Simulation summary

## Ru (P63/mmc), under a constant hydrostatic pressure of 8 GPa, in tension along [0001], other stresses relaxed, stress and strain counted from the hydrostatic state
r²SCAN results
spacing of the Ru-Ru neighbours stretched most by the load at 0% strain in tension: 2.622 Å
spacing of the Ru-Ru neighbours stretched most by the load at 1% strain in tension: 2.637 Å
spacing of the Ru-Ru neighbours stretched most by the load at 2.5% strain in tension: 2.660 Å
spacing of the Ru-Ru neighbours stretched most by the load at 5% strain in tension: 2.699 Å
spacing of the Ru-Ru neighbours stretched most by the load at 7.5% strain in tension: 2.740 Å